Q: What does rev-vdW-DF2 give for the band of the bend of OH bonded to Hf (2 modes per cell) at the reacting site before the step Hf-O-H* + Zr(NMe2)4 → Hf-O-Zr(NMe2)3* + HNMe2 (earlier: HfCl4 binds at O-H and loses Cl as HCl, then H2O replaces the grafted group's Cl with OH, releasing HCl (three times)) on alpha-cristobalite SiO2 (101) surface carrying 4.9 × 10¹⁴ single silanols/cm² (supercell cross-section 1.6 nm²) (remark: not checked against measurements; less sure, as it couples to atoms that were held)?
A: The integrated IR absorption intensity per cell, polarised along the surface normal is 4.1 km/mol.